First-principles data

| Formula | Space group | Method | Result |
|---|---|---|---|
| Hf2MoWO10 | No. 8 | DFT (PBEsol) | mean distance from W to its 6 nearest neighbours 1.923 Å; mean distance from Mo to its 6 nearest neighbours 1.916 Å |
| NbMo2WS3Se5 | No. 6 | PBE+D3(BJ) | mean distance from W to its 6 nearest neighbours 2.462 Å; mean distance from Mo to its 6 nearest neighbours 2.501 Å |
| NbW2S6 | No. 8 | PBE+D3(BJ) | mean distance from W to its 6 nearest neighbours 2.409 Å |
| TaWMo2S5Se3 | Pm | PBE+D3(BJ) | mean distance from W to its 6 nearest neighbours 2.454 Å; mean distance from Ta to its 6 nearest neighbours 2.498 Å |